DFT results

Task: estimate the N12 result for Br<sub>2</sub>CdI<sub>2</sub>Pb (C2/m).
Answer: computed smallest direct gap 2.739 eV

Task: estimate the HSE06 result for HfO<sub>4</sub>Sn (I-4m2).
Answer: computed smallest direct gap 5.244 eV

Task: estimate the HSE06 result for Ag<sub>2</sub>O<sub>6</sub>SnTe (R3).
Answer: computed smallest direct gap 1.933 eV

Task: estimate the LDA result for Cd2MgS2Te (I-4m2).
Answer: computed smallest direct gap 0.926 eV